{"compound": "Co1 Cr1 O3", "space_group": "R32, No. 155", "method": "GGA-PBE", "calculated Eg [eV]": 0.7}
{"compound": "Ag1 N2 O4 Tl1", "space_group": "P1, No. 1", "method": "r²SCAN", "volume per atom [Å³ per atom]": 17}
{"compound": "Bi2 Pd1", "space_group": "Pa-3, No. 205", "system": "compare: structure", "method": "RPBE", "GGA-RPBE energy gap [eV]": 0.00, "lab value": "Bi2 Pd1 (phase not stated): band gap = 0 eV (a metal, no gap)"}
{"compound": "Cl2 H1 K1", "space_group": "P63/mmc, No. 194", "method": "HSE", "calculated Eg [eV]": 6.3}
{"compound": "Ga1 Pd1 Y1", "space_group": "Pnma, No. 62", "method": "GGA-PBE", "modulus of rigidity (G) [GPa]": 25.4, "elastic modulus [GPa]": 70}
{"compound": "NaVSi2O6", "space_group": "C2/c", "method": "r2SCAN+rVV10", "mass density [g/cc]": 3.56, "ΔE vs. competing phases [meV/atom]": -45, "E_coh per atom [eV atom⁻¹]": 6.16}
{"compound": "C1 Pt1 Sc3", "space_group": "P4/mmm, No. 123", "method": "r²SCAN", "mass density [g/cc]": 6.70, "ΔE vs. competing phases [meV/atom]": 13, "E_coh per atom [eV atom⁻¹]": 5.95, "DOS at the Fermi level [per eV per atom]": 0.34}
{"compound": "Cl4 Mn1 Tl1", "space_group": "P-1, No. 2", "method": "r²SCAN", "mass density [g/cc]": 4.12, "ΔE vs. competing phases [meV/atom]": 28, "E_coh per atom [eV atom⁻¹]": 3.06}
{"compound": "Gd1 Ge2 Pt2", "space_group": "I4/mmm, No. 139", "method": "r²SCAN", "volume per atom [Å³ per atom]": 19}
{"compound": "CaOsSi", "space_group": "P4/nmm", "method": "r²SCAN", "compression modulus [GPa]": 72}
{"compound": "H3 Li1 Ni2", "space_group": "C2/c, No. 15", "method": "r²SCAN", "formation enthalpy [eV atom⁻¹]": -0.2}
{"compound": "I3 Rb4 Sb1 Sn1", "space_group": "P3m1, No. 156", "method": "HSE", "calculated Eg [eV]": 0.5}